Computed values

Ti2RuAu in P4/mmm, Hf_Ti, 1 in 16 by PBEsol => substitution energy -0.05 eV
CaPb2O2Cl2, Va_O^{×} in a sheet, 35-atom cell by r²SCAN => electron affinity 2.99 eV